DFT results

compound, space group, case, functional, remark, result
the reaction HBr* + O* → OH* + Br* on W(110), -, -, r2SCAN+rVV10//rev-vdW-DF2, not checked against measurements, reaction energy with each species adsorbed separately -1.39 eV
S-doped Σ7 (321)[-111] symmetric tilt grain boundary of fcc Cu, -, boundary loaded with 1.05 solute atoms per nm², DFT-PBEsol, the same calculation in r2SCAN missed its lab check, "segregation energy at the most favorable segregation site, referenced to the lowest-energy bulk Cu site (negative means segregation is favorable) -1.02 eV"
bare Ir(111), -, "surface Ir atom (bonded to 9 Ir, and to Cl of the adsorbate; level with the adsorbate-free surface's top heavy atom; one of 3 alike) beside the adsorbed product of the step AlCl3 → AlCl2* + Cl*, coverage 0.98 per nm²", PBEsol ΔSCF on r2SCAN+rVV10 geometries, "its lab check passed, but had no case like this; the product may have lower forms", binding energy E_b of the iridium 4f7/2 level with respect to the Fermi energy after calibration to one experimental line 60.45 eV; E_B(Ir 4f7/2) − E_B(substrate Ir 4f7/2) -0.36 eV
amorphous InGaZnO4 of low density (5.53 g/cm³), -, "O atom (neighbours Ga at 1.82 Å (which has 4 O), Zn at 2.02 Å (5 O), In at 2.08 Å (5 O); 2.38 Å from the defect) at an O vacancy (charge +2; the missing O was bonded to 1 In and 2 Ga; nearest metals In at 2.3 Å, Ga at 2.5 Å, Zn at 2.9 Å, Ga at 3.1 Å and Ga at 3.5 Å)", DFT-r2SCAN, such values missed their lab check; a learned potential made the glass, ¹⁷O quadrupole coupling C_Q (eQV_zz/h) 5.73 MHz; electric-field-gradient (EFG) asymmetry η 0.44
amorphous HfO2 with no terminating surface groups, -, "HfCl4 adsorbed on a full inhibitor layer of (dimethylamino)trimethylsilane (bound by SiMe3(NMe2) → SiC3H9* + C2H6N*; 0.8 per nm²), 1.19 nm² periodic slab, gas held at 10 Pa", transition-state theory on HSE06-D3(BJ)//r2SCAN+rVV10, not checked against measurements; one patch of a glass that a learned potential made; with estimated vibrations, "log10(equilibrium coverage) of the molecularly adsorbed species at 250 °C, as a fraction of sites and with reactions neglected 0.0"
amorphous In-Zn oxide (In:Zn = 1:1), -, "O atom (bonded to 4 In; 3.99 Å from the defect) at interstitial H (charge +1; as a hydroxyl; nearest metals Zn at 2.2 Å, Zn at 2.3 Å, In at 2.4 Å, Zn at 2.8 Å and In at 2.9 Å)", LAK on r2SCAN geometries, such values missed their lab check; a learned potential made the glass, ¹⁷O quadrupole coupling C_Q (eQV_zz/h) 2.29 MHz
third intermediate in the aqueous cleavage of the Si-N bond of SiF3-N(SiH3)2 (a cluster model of silicon nitride) by water (helped by NH4⁺), -, "3 further explicit waters, etchant at 1 mol/L, associative path; at this point: adduct", B3LYP-D4/C-PCM, -, Si-N bond distance (bond to the leaving group) 1.983 Å; internuclear separation R(Si–O) of the new bond 1.644 Å; angle between the newly formed bond and the leaving-group bond 88 degrees
Hf-Al compound HfAl, "Cmcm, No. 63", Al self-interstitial (Al_i), DFT-r2SCAN, this method missed its lab check on diffusion in compounds, "migration energy along a 0.31 eV; activation energy for diffusion along a (formation + migration), stoichiometric crystal at 300 °C 3.59 eV; migration energy along the b axis 1.61 eV; activation energy for diffusion along b (formation + migration), stoichiometric crystal at 300 °C 4.90 eV; migration barrier along c 1.52 eV; activation enthalpy for diffusion parallel to c, ΔH_f + ΔH_m, at stoichiometry and 300 °C 4.80 eV"
gaseous MoCl2(NMe2)⁻, -, "quintet, anion of: dichloro(dimethylamido)molybdenum", ωB97X-D3(BJ), -, Mo–Cl distance (center to ligand) 2.430 Å; d(Mo–N) 2.013 Å; Cl–Mo–Cl angle 151 degrees; Cl-Mo-N bond angle (min.) 104 degrees; largest angle subtended at Mo by Cl and N 105 degrees
wurtzite GaN with B on 4.17% of the cation sites, -, "(0001) film at +3% biaxial strain, one quasi-random Ga46B2N48 cell", r2SCAN+rVV10, -, mean Bader charge on Ga atoms 1.65 e; mean Bader charge on B atoms 2.17 e; mean Bader charge on N atoms -1.68 e
diamond cubic Si, Fd-3m, "Au on Si's site next to C on Si's site, charge 0, spin 1/2, about Cs symmetry, nucleus: Si with 4 Si at 2.35 to 2.38 Å, 7.63 Å from the atom with the most spin, mean of 2 alike", DFT-HSE06, the isotropic part lacks core polarization, ²⁹Si Fermi contact term -11.5 MHz; b(²⁹Si) (A∥ = a + 2b) -2.10 MHz
CHCHCHCHC* → CHCHCHC* + CH* on the Si-terminated TiSi(210) surface (b < c < a), -, -, rev-vdW-DF2, "the barrier may be too low, as DFT didn't follow the whole path", "C···C distance in the TS, breaking bond 2.21 Å; magnitude of the imaginary frequency at the transition state in the rigid-slab approximation 254 cm^-1; net atomic Bader charges summed over the adsorbate in the transition state -3.19 e; ZPVE correction to the forward barrier height -0.10 eV"